- Ge7 Si4 Sn1 [P3m1], +3% biaxial strain parallel to (0001): GFN1-xTB (tight binding) atomic volume 25.2 Å³/atom
- Ga2BAs3 [P3m1], +1% biaxial strain in the (0001) plane: r2SCAN meta-GGA atomic volume 20.2 Å³/atom
- As6 Gd1 Ir1 Pt3 [C2/c]: PBE+U atomic volume 19.8 Å³/atom
- Ge2 Hf1 Si2 Ti1 [C2], uniaxial [001] strain of -1.6%: SevenNet-0 (machine-learned potential) atomic volume 15.9 Å³/atom